Computed values

vdW-DF-cx predicts that trigonal zinc silicon nitride [P3m1, no. 156] has a formation energy from the elements of -0.77 eV per atom.
PBEsol predicts that ScGa2AlO6 [Cm] has a mean atomic volume of 10.9 Å^3/atom.
PBE predicts that monoclinic Y2La2N3F3 [Pm, no. 6] (-1.6% uniaxial deformation along [001]) has a hole effective mass mh* harmonically averaged over directions of 1.157 mₑ, a strain-induced change in total energy of 1.427 meV atom⁻¹ and an applied uniaxial stress (σ > 0 for tension) of -1.552 GPa.
HSE03 gives monoclinic AlScY2N4 [P2/m, no. 10] a calculated band gap of 1.07 eV.
SCAN predicts that rocksalt magnesium monoxide (biaxially strained by +2.4% in the (001) plane, cell otherwise fixed) has a strain-induced change in total energy of 11.66 meV atom⁻¹ and an average in-plane stress (tensile positive) of 8.289 GPa.
r2SCAN gives cubic ScGe2TaO6 [Fm-3m, no. 225] a calculated lowest direct bandgap of 2.019 eV.
CHGNet 0.3.0 (machine-learned potential) predicts that CoB [Pnma] (-1.5% biaxial strain in the (001) plane) has a strain-induced change in total energy of 3.212 meV atom⁻¹ and an average in-plane stress (tensile positive) of -4.231 GPa.
PBEsol gives monoclinic Pt4GeSi3 [Pm, no. 6] (-0.5% uniaxial deformation along [010]) a maximum first-shell bond length around platinum of 2.992 angstrom and a mean lateral strain ε_lat of 0.194 %.
PBE gives ZrTi2N2O [I4mm] (+1.5% biaxial strain in the (100) plane) a calculated band gap of 0.00 eV.
PBE predicts that monoclinic SnHfCd4O8 [P2/m, no. 10] (+1% biaxial strain parallel to (010)) has an average electron effective mass of 0.17 mₑ.
PBEsol predicts that orthorhombic Al3P2As [Imm2, no. 44] (-1% uniaxial deformation along [001]) has a strain-induced change in total energy of 0.528 meV atom⁻¹ and an applied uniaxial stress (σ > 0 for tension) of -0.763 GPa.
GFN1-xTB (tight binding) gives tetragonal HfSi5N8 [I-4, no. 82] a c33 of 246.6 GPa and a c44 of 80.98 GPa.
PBE gives NiIn2 [I4/mmm] a calculated band gap of 0.00 eV.
PBE predicts that rhombohedral In2PSb [R3m, no. 160] (-1.2% uniaxial deformation along [1-100]) has a cell length a of 4.415 angstrom, a lattice parameter c of 21.96 angstrom, a density of 5.098 g/cm^3, an average nearest-neighbor distance of 2.652 angstrom, a min. Sb–1NN distance of 2.789 angstrom and a maximum first-shell bond length around antimony of 2.865 angstrom.
PBE predicts that orthorhombic CuNaH2S2 [Pccm, no. 49] has a density of 2.471 g/cm^3, an average nearest-neighbor distance of 1.778 angstrom, a cell length a of 4.847 angstrom, a unit-cell parameter b of 6.537 angstrom, a lattice parameter c of 6.477 angstrom and a ⟨dNN⟩ (Cu site, 8-fold coordination) of 2.710 angstrom.
PET-MAD-S 1.6 (machine-learned potential) predicts that trigonal InScBN3 [P3m1, no. 156] has a mean atomic volume of 9.9 Å^3/atom.
r2SCAN predicts that a 2D sheet of Sc2Sb2SeS3Te2 (remark: doubtful) has an E_vac − E_VBM of 6.30 eV.
PET-OMAD-S+D3(BJ) (machine-learned potential) predicts that orthorhombic GaYN2 [Pmc21, no. 26] has a K0 of 138 GPa.
r2SCAN+D3(BJ) predicts that InAs [Immm] has a density of electronic states g(E) within roughly 0.4 eV on either side of the Fermi level of 0.502 states/eV per atom.
PBEsol gives Rb2VCS [P-6m2] a formation energy from the elements of 0.28 eV per atom.
LDA predicts that orthorhombic NiPtCoMn [Pmmm, no. 47] has a net magnetization of 1.19 μB per atom.
LDA predicts that orthorhombic AlGa2InSb4 [Pmm2, no. 25] (-1.6% biaxial strain parallel to (001)) has a strain-induced change in total energy of 3.956 meV atom⁻¹ and an average in-plane stress (tensile positive) of -1.365 GPa.
HSE06@PBE predicts that a 2D sheet of BiSrTe2F has a calculated band gap of 0.93 eV.
non-SCC DFTB (tight binding) predicts that alpha-quartz SiO2 [P3221] has an energy per atom referenced to the I4/mmm structure of -20.27 meV atom⁻¹.